| Compound | Space group | Case | measured | Theory | Remark | Result |
|---|---|---|---|---|---|---|
| strontium hydride iodide | - | substitutional S on the I site in a sheet, sublattice concentration 1/8 | - | r2SCAN+rVV10 | doubtful | electron affinity 5.88 eV |
| AlHgZn2Sr2 | P-6m2 | - | - | MS2 | - | density of states within about 0.4 eV of the Fermi level 0.613 states/eV per atom |
| Nb2FeBa3O9 | P-3m1 | substitutional Hf on the Nb site, sublattice concentration 1/6 | - | r2SCAN+rVV10 | doubtful: it includes the strain energy of another functional's geometry | substitution energy -2.17 eV |
| diarsenic triselenide | P-3m1 | - | As2Se3 (phase not stated): smallest direct gap 2.2 eV (single crystal, optical absorption and photoconduction) | GW (G0W0 from r2SCAN) | - | computed smallest direct gap 0.971 eV |
| FeSr2O3 | Immm | neutral interstitial Kr, simulation box of 30 atoms | - | HSE06 | - | largest spin moment on one atom 3.519 μB |
| Cr2W2CN3 | P-6m2 | substitutional B on the C site, sublattice concentration 1/4 | - | r²SCAN | - | lattice constant a 2.797 Å; lattice constant c 10.93 Å; mean distance from the doped site to its 6 nearest neighbours 2.095 Å; change in volume per atom 0.442 % |
| Ni3Ru4 | C2/m | (100) face, 8.5 Å thick film | - | LDA | doubtful: it includes the strain energy of another functional's geometry | surface energy 3.54 J/m2 |
| TaWV2S8 | P-6m2 | N substituting for S (site 4 of 4), 1 in 24 | - | SevenNet-l3i5 (machine-learned potential) | doubtful: it includes the strain energy of another functional's geometry | substitution energy 2.34 eV |
| Ni5As | C2/m | substitutional Sb on the As site, sublattice concentration 1/6 | - | N12 | doubtful: it includes the strain energy of another functional's geometry | substitution energy 0.54 eV |
| Zn7SeTe6 | R3m | neutral Se antisite on the Te site (site 5 of 6), simulation box of 42 atoms | - | optB88-vdW | - | computed widest gap near the Fermi level 0.719 eV; computed gap between filled and empty levels 0.719 eV |
| MoTiSTe3 | P3m1 | - | - | TASK | - | computed gap between filled and empty levels 0.097 eV |
| PbSnS2 | Pmmn | (010) surface, 5.8 Å film | - | PBEsol | - | mean distance to the nearest neighbour 2.609 Å; distance between the film's outermost nuclei 2.827 Å; shortest distance between two atoms 2.560 Å |
| BiMg5 | R32 | (10-10) face, 6.4 Å thick film | - | PBEsol | - | surface energy 0.62 J/m2 |
| PtRhYSi2 | Cmme | substitutional Ca on the Y site, sublattice concentration 1/6 | - | r²SCAN | - | density of states within about 0.4 eV of the Fermi level 0.314 states/eV per atom |
| PtV7 | I4/mmm | - | - | r2SCAN+SOC | - | computed band gap 0.00 eV |
| TiHfGe4 | C2/m | - | - | PBEsol | - | formation energy -0.36 eV/atom |
| TaZr3Se7Te | Cm | - | - | BEEF-vdW | - | density of states within about 0.4 eV of the Fermi level 0.348 states/eV per atom |
| ZrSnCl6 | R-3 | substitutional Ag on the Sn site, sublattice concentration 1/4 | - | r²SCAN | - | substitution energy 2.08 eV |
| Cu2YLaS2Te2 | Pc | - | - | optB88-vdW | doubtful: it includes the strain energy of another functional's geometry | formation energy -1.34 eV/atom |
| cadmium metastannate | P21/m | (010) face, 11.4 Å thick film | - | SG4 | - | ionization energy 5.58 eV |
| scandium sesquitelluride | C2/m | (010) face, 18.2 Å thick film | - | HSE06 | - | electron affinity 4.27 eV |
| 211 MAX phase AlTa2C | - | - | - | mTASK | - | density of states within about 0.4 eV of the Fermi level 0.270 states/eV per atom |
| Cu4Pt5 | I4/mmm | (100) face, 8.1 Å thick film | - | LDA | - | density of states within about 0.2 eV of the Fermi level 1.149 states/eV per atom |
| Al2YbGe2 | - | (0001) surface slab, ca. 14 Å thick | - | rMS-RPBEl | - | work function 4.32 eV |
| 3R β-CuCNS | R3m | Sb substituting for C, 1 in 8 | - | PBEsol | - | substitution energy 2.35 eV |
| Zn6CdSe7 | R3m | neutral Cd antisite on the Zn site (site 3 of 6), 42-atom host supercell, chemical potentials taken from the elemental phases | - | LDA | doubtful: it includes the strain energy of another functional's geometry | formation energy 0.20 eV |
| AgSnBi | I4mm | (100) surface, 8.4 Å film | - | PET-OMAD-S (machine-learned potential) | - | surface energy 0.53 J/m2 |
| PtRhFeMg | F-43m | - | - | PBEsol | - | computed band gap 0.00 eV |
| SrCa3Zn2 | P4mm | (110) surface, 10.5 Å film | - | optPBE-vdW | doubtful: it includes the strain energy of another functional's geometry | surface energy 0.58 J/m2 |
| Cu5PtSc6 | Cmmm | (010) face, 6.8 Å thick film | - | r2SCAN+SOC | - | density of states within about 0.2 eV of the Fermi level 0.816 states/eV per atom |
| SrO6Br2 | Cc | - | - | HSE06 | - | computed widest gap near the Fermi level 5.950 eV; computed gap between filled and empty levels 5.950 eV |
| PdMnYSi2 | I-4m2 | (100) face, 4.0 Å thick film | - | PBEsol | - | work function 4.24 eV |